Computed values

Crystal; Symmetry; Method; Remark; Formation enthalpy [eV/atom]
ScCu2GaO4; C2/m; SevenNet-l3i5+D3(BJ) (machine-learned potential); -; -1.8
ordered W0.5Mo0.5O2; P-6m2; DFT (LDA); doubtful: it includes the strain energy of another functional's geometry; -2.3
Hf4ZrNbN6; P3m1; PET-OMat-S (machine-learned potential); -; -1.7
Hf2N2O; P-3m1; DFT (LDA); doubtful: it includes the strain energy of another functional's geometry; -2.4